Ca2VO4 (I-42d), spins ferromagnetic
functional: LDA+U
magnetic moment: 0.1 μB per atom

VIrCoGa (F-43m)
functional: N12
magnetic moment: 0.5 μB per atom

EuCa6 (R-3), under biaxial strain of +1.2% in the (0001) plane
functional: r2SCAN
magnetic moment: 1.1 μB per atom

FeCo2S4 (C2/m)
functional: r2SCAN
remark: doubtful: it relaxed to a cell whose proportions differ from the given one's by over 8%
magnetic moment: 0.5 μB per atom

CrNi4Au3 (I4/mmm), cell parameters taken from CrPt4Au3
functional: PBEsol
magnetic moment: 0.4 μB per atom

V4O9 (Pnma), uniaxial [010] strain of +1%
functional: HISS
magnetic moment: 0.2 μB per atom

AuNiF6 (P3)
functional: HISS
magnetic moment: 0.2 μB per atom

VPtS3Se (Pm), on the lattice of SnPtS3Se
functional: vdW-DF-cx
magnetic moment: 0.2 μB per atom

Co3CuAl3 (R3m), uniaxial strain ∥ [0001]: +3%, transverse dimensions constant
functional: GAM
magnetic moment: 0.6 μB per atom

B2 FeRh
functional: r2SCAN
magnetic moment: 2.2 μB per atom
experiment: saturation moment per atom = 1.85 μB (CsCl-type, polycrystal, 52.0 at.% Rh; high-temperature ferromagnetic phase, extrapolated to 0 K, magnetization)

MnReIr8 (P4/m), uud state
functional: PBEsol
magnetic moment: 0.1 μB per atom

FeCoPd4Ni10 (C2/m)
functional: optB86b-vdW
magnetic moment: 0.7 μB per atom

MgVRh4Ga2 (P4/mmm)
functional: PBEsol
magnetic moment: 0.1 μB per atom

UAs2 (Pnma), +1.2% biaxial strain in the (100) plane
functional: r2SCAN
magnetic moment: 0.7 μB per atom

BaMn2As2 (I4/mmm)
functional: r2SCAN
magnetic moment: 0.0 μB per atom

NpI3 (P6_3/m)
functional: HSE06
remark: not the ground state
magnetic moment: 1.0 μB per atom